Computed values

At the r²SCAN+rVV10 level, the point defect v_Sr^0 (site 2 of 2) in Sr2IrNi in R3m, No. 160 (28-atom cell, μ_i = μ_i(pure element)) (remark: doubtful: it includes the strain energy of another functional's geometry) shows a formation energy of 2.96 eV.
At the DFT (PBEsol) level, the point defect Sc_i^0 in Sc5Sb4Se in Immm, No. 71 (30-atom cell, μ_i = μ_i(pure element)) shows a formation energy of 2.73 eV.
According to DFT (PBEsol), the point defect v_Cu^0 in Ir3Cu in C2/m, No. 12 (36-atom simulation cell, Ir-rich chemical potentials) has a formation energy of 1.79 eV.
According to r2SCAN meta-GGA, the point defect v_Ge^0 (next to 3 Ni and 6 Ta) in TaNiGe in P-62m, No. 189 (27-atom cell, μ_i = μ_i(pure element)) has a formation energy of 2.16 eV.
At the r²SCAN+D4 level, a neutral In vacancy (site 2 of 3) in In3Ga5TeSe7 in P3m1 (48-atom cell, from the pure elements) shows a formation energy of 2.41 eV.
At the PET-OMat-S (machine-learned potential) level, the point defect Fe_i^0 in LaFeSi3 in I4mm, No. 107 (25-atom cell, μ_i = μ_i(pure element)) shows a formation energy of 0.62 eV.
According to HSE06 hybrid DFT, the point defect v_Lu^0 (8-fold site) in Lu5Si3 in P63/mcm, No. 193 (32-atom simulation cell, Lu-rich chemical potentials) (remark: doubtful: it includes the strain energy of another functional's geometry) has a formation energy of 2.19 eV.
At the DFT (PBEsol) level, a neutral Ta vacancy (site 1 of 3) in Ta4Nb3VC8 in P2/m (32-atom cell, from the pure elements) shows a formation energy of 4.71 eV.
According to PET-OMat-S (machine-learned potential), the point defect Va_V^0 in HfZrVS6 in R3, No. 146 (36-atom cell, μ_i = μ_i(pure element)) (remark: doubtful: it includes the strain energy of another functional's geometry) has a formation energy of 5.06 eV.
At the SevenNet-0 (machine-learned potential) level, the point defect v_Cs^0 in CsBeBr3 in R3m, No. 160 (35-atom cell, μ_i = μ_i(pure element)) (remark: doubtful: it relaxed to a cell whose proportions differ from the given one's by over 8%) shows a formation energy of 3.52 eV.
According to MACE-MPA-0 (machine-learned potential), the point defect O_i^0 in Ag2CuAlSe4 in I-4, No. 82 (32-atom cell, μ_i = μ_i(pure element)) has a formation energy of -1.61 eV.
At the r²SCAN+D3(BJ)-ATM level, the point defect v_S^0 (site 1 of 3) in Cs2Y2S3Te in P3m1, No. 156 (32-atom cell, μ_i = μ_i(pure element)) shows a formation energy of 5.45 eV.
According to BEEF-vdW, the point defect v_Fe^0 (9-fold site) in Fe6Ga2B in P31m, No. 157 (27-atom cell, μ_i = μ_i(pure element)) (remark: doubtful: it includes the strain energy of another functional's geometry) has a formation energy of 1.20 eV.
According to r²SCAN+SOC, the point defect v_Te^0 (site 1 of 2) in Y8ZnP3Te4 in R-3m, No. 166 (32-atom cell, μ_i = μ_i(pure element)) (remark: doubtful: it includes the strain energy of another functional's geometry) has a formation energy of 4.48 eV.
According to MACE-MPA-0 (machine-learned potential), the point defect v_Ta^0 (site 3 of 4) in Ta8Nb5 in P-1, No. 2 (26-atom simulation cell, Ta-rich chemical potentials) has a formation energy of 2.83 eV.
According to HSE06 hybrid DFT, a neutral Be-on-As antisite in BeGePAs in I212121 (64-atom cell, from the pure elements) (remark: doubtful: it includes the strain energy of another functional's geometry) has a formation energy of 3.18 eV.